First-principles data

With r2SCAN+rVV10 with HSE06 band edges, we obtain for the BaTiO3(100) [Amm2]/GaAs(100) [F-43m] interface, fit 2 a barrier height for holes going from BaTiO3 to GaAs of -2.78 eV and a barrier height for electrons going from GaAs to BaTiO3 of -0.572 eV.
With hybrid DFT (HSE06), we obtain for Ca3GaAs3 (Pnma, No. 62) a hole Fermi surface complexity factor (HSE06) of 0.9, a minimum effective mass of holes over all directions at the HSE06 level of 0.23 m₀, a maximum effective mass of holes over all directions with the HSE06 hybrid functional of 0.88 m₀, a minimum same-k energy spacing between the topmost valence band and the next near the valence band maximum in HSE06 of 0.13 eV, an assured hole Fermi surface complexity factor (HSE06) of 0.9 and an assured hole density-of-states effective mass (HSE06) of 0.38 m₀.
Calculations on a CrO2(110) [P42/mnm]/Zn2SnO4(001) [Imma] [spinel (100)] stack with r2SCAN+rVV10 with HSE06 band edges (remark: this method failed a lab check: a barrier's change between two metals on one substrate) yield a ΦBn of 1.73 eV and a ΦBp of 1.08 eV.
Calculations on V3B2(100) [P4/mbm] deposited on MgSiAs2(101) [I-42d] with r2SCAN+rVV10 yield a d_min (film–substrate) of 1.99 Å and an interfacial dipole of -0.651 eV.